According to r2SCAN ΔSCF on r2SCAN+rVV10 geometries, an N atom (in C4H13N2OZr; bonded to 2 C and Zr, and to Hf of the surface; one of 2 alike) of the adsorbed product of the step O-Zr(NMe2)3* + H2O → O-Zr(NMe2)2(OH)* + HNMe2 (earlier: Zr(NMe2)4 binds at O-H and loses NMe2 as HNMe2) on hydroxylated (-111) face of monoclinic-phase HfO2 bearing 2.3 terminal and 2.3 bridging OH groups per square nanometer (at a coverage of 0.76/nm²) (remark: its lab check passed, but had no case like this; the product may have lower forms) has a core-level N 1s binding energy (from the vacuum level of the adsorbate-free surface, calibrated to one measured line) of 403.10 eV.
According to PBEsol ΔSCF on r2SCAN+rVV10 geometries, a surface N atom (bonded to H and 2 Si, and to B of the adsorbate; 0.8 Å below the adsorbate-free surface's top heavy atom) beside intact adsorbed BCl3 on amorphous Si3N4 surface bearing 4.3 F nm⁻² and 4.3 NH nm⁻² (at a coverage of 0.86/nm²) (remark: its lab check passed, but had no case like this; one small patch, and a learned potential made the glass; the surface is metastable, as it has a lower form) has a core-level N 1s binding energy (from the vacuum level of the adsorbate-free surface, calibrated to one measured line) of 404.25 eV and a core-level N 1s binding-energy shift (relative to the substrate's own line) of 1.32 eV.
According to r2SCAN ΔSCF on r2SCAN+rVV10 geometries, an N atom (in C6H18MoN3; bonded to 2 C and Mo; accepting an H bond from O; one of 3 alike) of the adsorbed product of the step O-H* + Mo(NMe2)4 → O-Mo(NMe2)3* + HNMe2 on α-cristobalite SiO2(101) with 4.9 single silanols per nm² (coverage 0.61 per nm²) (remark: its lab check passed, but had no case like this; the product may have lower forms) has a core-level N 1s binding energy (from the vacuum level of the adsorbate-free surface, calibrated to one measured line) of 403.81 eV.